{"formula": "silver copper germanide (AgCu2Ge)", "sg": "Pm, no. 6", "xc": "PET-OMAD-S (machine-learned potential)", "atomic volume [Å3/atom]": 13.9}
{"formula": "NbSTe", "sg": "P-6m2, no. 187", "xc": "rev-vdW-DF2", "density [g/cm³]": 6.217, "⟨d_NN⟩ [Å]": 2.652, "cell length a [Å]": 3.438, "unit cell dimension c [Å]": 13.18, "mean distance between the niobium site and the 6 closest atoms [Å]": 2.652}